Calculations on a sheet of Mn2P2As3Cl3 (P31m) (2 layers) with PBE yield a density of states within about 0.2 eV of the Fermi level of 0.229 states/eV per atom, a spin polarisation near the Fermi level of 0.70 % and a largest spin moment on one atom of 3.944 μB.

Calculations on a Fe₂CoNi(110) slab (Pmmm) (film thickness 6.1 Å) with PBEsol yield a density of states within about 0.2 eV of the Fermi level of 1.127 states/eV per atom, a spin polarisation near the Fermi level of -63.65 % and a largest spin moment on one atom of 2.703 μB.

With PBEsol, we obtain for a LiFeP(100) slab (P4/nmm) (film thickness 7.4 Å) (remark: doubtful) a density of states within about 0.2 eV of the Fermi level of 0.830 states/eV per atom.

With r2SCAN, we obtain for Co₂NiSi₆ (P3̄m1) a density of states within about 0.2 eV of the Fermi level of 0.209 states/eV per atom.

With PBE, we obtain for a Zr₂GeSi₃(001) slab (C2/m) (film thickness 7.4 Å) a density of states within about 0.2 eV of the Fermi level of 0.366 states/eV per atom.

Calculations on a ZnSnSb₂(001) slab (P4̄m2) (film thickness 9.4 Å) with PBE+D3(BJ) (remark: doubtful) yield a density of states within about 0.2 eV of the Fermi level of 0.193 states/eV per atom.

Calculations on a TeSe(110) slab (P4/mmm) (film thickness 14.3 Å) with optB88-vdW (remark: doubtful) yield a density of states within about 0.2 eV of the Fermi level of 0.711 states/eV per atom.

With PBEsol, we obtain for a VWGe₂Si₂(110) slab (P4/mmm) (film thickness 9.1 Å) a density of states within about 0.2 eV of the Fermi level of 0.821 states/eV per atom.

Calculations on Ta2PdSe6 (C2/m) with LDA yield a density of states within about 0.2 eV of the Fermi level of 0.149 states/eV per atom.

Calculations on the (110) surface of FeAl (Pm-3m) (6.0 Å film) with PBEsol yield a density of states within about 0.2 eV of the Fermi level of 1.236 states/eV per atom, a spin polarisation near the Fermi level of -69.00 % and a largest spin moment on one atom of 1.814 μB.

With PBE+D3(BJ), we obtain for a two-dimensional crystal of Nb₃Cl₈ (P3̄m1) (2 layers thick) a density of states within about 0.2 eV of the Fermi level of 0.470 states/eV per atom.

Calculations on a RhCo(112̄0) slab (P6̄m2) (film thickness 5.3 Å) with RPBE yield a density of states within about 0.2 eV of the Fermi level of 1.289 states/eV per atom, a spin polarisation near the Fermi level of -57.50 % and a largest spin moment on one atom of 2.090 μB.